First-principles data

Re(0001) (P6$_3$/mmc)/Bi$_2$Se$_3$(0001) (R$\bar{3}$m) interface; r2SCAN+rVV10 with HSE06 band edges (remark: this method failed a lab check: a barrier's change between two metals on one substrate); E$_F$ − E$_v$ at the interface: 1.06 eV